With binary-encounter-Bethe (BEB) theory on Hartree-Fock orbitals with an ωB97M-V threshold, we obtain for gaseous Se(OH)(OtBu) (name: (tert-butoxo)(hydroxo)selenium) (remark: not checked against measurements) a total electron impact ionisation cross-section at 10 eV of 0.324 Å², a total electron impact ionisation cross-section at 12 eV of 0.764 Å², a total electron impact ionisation cross-section at 15 eV of 1.97 Å², a total electron impact ionisation cross-section at 20 eV of 5.42 Å², a total electron impact ionisation cross-section at 30 eV of 10.9 Å² and a total electron impact ionisation cross-section at 50 eV of 15.8 Å².